Simulation summary

Within HSE06, fluorine replacing oxygen next to fluorine replacing oxygen in corundum (aluminium oxide) is found to have a (2+/0) thermodynamic transition level above the valence band edge of 6.60 eV, a (2+/0) thermodynamic transition level below the conduction band edge of 1.51 eV, a (0/2-) thermodynamic transition level above the valence band edge of 7.74 eV and a (0/2-) thermodynamic transition level below the conduction band edge of 0.36 eV. Within HSE06, Si on Al's site in K3AlP2 (P-1) (site 2i at 0.34 0.61 0.99) (remark: further charges may be stable) is found to have a (+/0) thermodynamic transition level above the valence band edge of 1.32 eV and a (+/0) thermodynamic transition level below the conduction band edge of 0.08 eV. Interstitial H in SrNb2O4 (Pbcm) was studied in r2SCAN with HSE06 band edges, where its (+/-) thermodynamic transition level above the valence band edge equals 0.30 eV and its (+/-) thermodynamic transition level below the conduction band edge equals 1.60 eV. Within r2SCAN+rVV10 with HSE06 band edges, a mercury-on-magnesium antisite defect in orthorhombic ordered Mg₀.₇₅Hg₀.₂₅Se (No. 31) (Wyckoff site 2a, x = 0, y = 0.17, z = 0) is found to have a (+/0) thermodynamic transition level above the valence band edge of 0.15 eV and a (+/0) thermodynamic transition level below the conduction band edge of 2.42 eV.